First-principles data

| Formula | Space group | System | Theory | Remark | Result |
|---|---|---|---|---|---|
| Mo2C | Pbcn | Na migration by the interstitial mechanism, axes a < c < b | DFT (r2SCAN) | not checked against measurements | activation energy for migration in the [001] direction 0.80 eV; migration barrier in all three dimensions 2.19 eV; highest saddle-point energy along the Na diffusion path relative to bulk Na 7.24 eV |
| Ru-Al compound Ru2Al3 | I4/mmm | aluminum diffusion via vacancies, native-atom diffusion, not impurity diffusion | DFT (r2SCAN) | not checked against measurements; an upper bound; activation energies built on it missed their lab check | in-plane migration barrier, (001) plane 0.90 eV; upper limit on the migration energy for diffusion in all three dimensions 3.51 eV |